[GGA-PBEsol] MnTlCs2Cl6 (space group Fm-3m, No. 225): average DOS within approximately ±0.4 eV of the Fermi level = 0.176 states/eV per atom, DOS spin polarization near EF = 99.94 %, largest local magnetic moment (spin contribution) = 3.738 μ_B
[GGA-PBEsol] AgLiCs2Br3Cl (space group P4mm, No. 99): compression modulus = 18 GPa
[HSE] B5N4P (space group Imm2, No. 44), neutral vacant B site (next to 2 N and 2 P), 70-atom supercell, referenced to the pure elements (remark: doubtful: it includes the strain energy of another functional's geometry): defect formation enthalpy ΔHf = -0.33 eV
[r²SCAN] SrCaPtAu (space group F-43m), (110) surface, 10.2 Å film: work function = 2.47 eV
[GGA-PBEsol] Ga3Pt2Y2 (space group P-1, No. 2): calculated bandgap energy = 0.00 eV
[LDA+U] Cd2HfTiO6 (space group R3): calculated bandgap energy = 2.96 eV
[MS0] MoNbN(11-20) surface (space group P3m1, No. 156), 7.7 Å thick: average DOS within approximately ±0.2 eV of the Fermi level = 0.653 states/eV per atom
[GGA-PBEsol] K2UF6 (space group P-62m), neutral F vacancy (5-fold site), 27-atom cell, from the pure elements: defect formation enthalpy ΔHf = 4.75 eV
[r2SCAN+rVV10] Y8Sb3Te4S (space group R-3m), Mn substituting for Sb, 1 in 6: average DOS within approximately ±0.4 eV of the Fermi level = 0.461 states/eV per atom
[BLYP] Ti3Al (space group Pmmn), (100) surface, 9.2 Å film: average DOS within approximately ±0.2 eV of the Fermi level = 1.315 states/eV per atom
[GGA-PBEsol] PbKF2Br(100) surface (space group Cmcm, No. 63), 8.9 Å thick: EA = 2.25 eV
[TASK] Al5Ga5CdO16 (space group Cm, No. 8), neutral vacant Ga site (site 1 of 4), 27 atoms/cell: net magnetic moment of the simulation cell (spin only) = 2.993 μ_B, largest local magnetic moment (spin contribution) = 0.544 μ_B
[GGA-PBEsol] BaSr2Cu (space group R3m), neutral Sr-on-Ba antisite, 28-atom cell: average DOS within approximately ±0.4 eV of the Fermi level = 1.055 states/eV per atom
[PET-OMat-S (machine-learned potential)] Ga2InN2As (space group Imm2, No. 44): V/N = 16.6 Å³ per atom
[sX-LDA] Pt2MnSe6, neutral vacant Se site (next to 1 Mn and 2 Pt) in a sheet, 27 atoms/cell: largest local magnetic moment (spin contribution) = 4.511 μ_B
[GGA-PBEsol] Al2CoRu2(001) surface (space group I4/mmm, No. 139), 14.0 Å thick: specific surface energy = 1.42 J/m2